DFT results

formula & space group & case & method & remark & solution energy (without zero-point energy) [eV] & solution energy (with zero-point energy) [eV] \\
\hline
titanium diboride (TiB₂) & P6/mmm, #191 & bound N–vacancy pair, with the vacancy on the B site,, N adjacent to 3 B, including the cost of creating the vacancy, NH₃ as N source with H₂ as by-product, elemental reservoir for the removed B & r2SCAN & not checked against measurements & 4.01 & 3.57 \\